DFT results

With r2SCAN, we obtain for W2MnRu in Fm-3m (remark: without LO-TO splitting) an ω_max(Γ) of 166 cm-1.

Calculations on MoV2S6 in R-3 with rVV10 (remark: without LO-TO splitting) yield an ω_max(Γ) of 414 cm-1.

Calculations on Mg2PbSe4 in I-42m with PBEsol (remark: without LO-TO splitting) yield an ω_max(Γ) of 288 cm-1.

Calculations on MgMn6Se5Te2 in R3m with MACE-MPA-0 (machine-learned potential) (remark: not the ground state; without LO-TO splitting) yield an ω_max(Γ) of 291 cm-1.